| crystal | space group | case | theory | remark | ⁸⁹Y HFC principal value (smallest in magnitude) [MHz] | intermediate-magnitude principal value of the ⁸⁹Y hyperfine tensor [MHz] | yttrium-89 principal hyperfine coupling of greatest magnitude [MHz] |
|---|---|---|---|---|---|---|---|
| cubic Y2O3 | Ia-3, cubic | F_O–Zr_Y center, charge -1, spin 1/2, on the Y site with 6 O at a mean 2.28 Å, about C1 symmetry, nucleus: Y with 6 O at 2.24 to 2.38 Å, 3.71 Å from the atom with the most spin | HSE06 hybrid DFT | hardly checked against measurements for such a metal; the orbital term is left out, and may be large; the isotropic part lacks core polarization | -18.1 | -19.0 | -27.3 |